Simulation summary

Q: What does MS-PBEl give for PdAuNiSn₂ intermetallic in P3m1, #156 (under biaxial strain of +0.5% in the (101̄0) plane)?
A: The density of states N(E) averaged over approximately EF ± 0.2 eV is 0.396 states/eV per atom.

Q: What does PET-MAD-S 1.6 (machine-learned potential) give for As₄C₂Si in Pn3̄m, #224?
A: The volume per atom is 58 Å3/atom.